Calculated properties

Compound; Space group; System; Method; Remark; Result
ordered CsCd0.5Hg0.5Br3; #164; -; DFT-PBEsol; doubtful: the cell and its end members may not have kept one structure; energy relative to the composition-weighted average of CsCdBr3 and CsHgBr3 in their P63/mmc forms 0.095 meV per atom
PtPd3Ni2Si3; #38; neutral Si on the Ni site (SiNi), 36-atom cell, from the pure elements; DFT (r2SCAN); doubtful: it includes the strain energy of another functional's geometry; defect formation enthalpy ΔHf 2.65 eV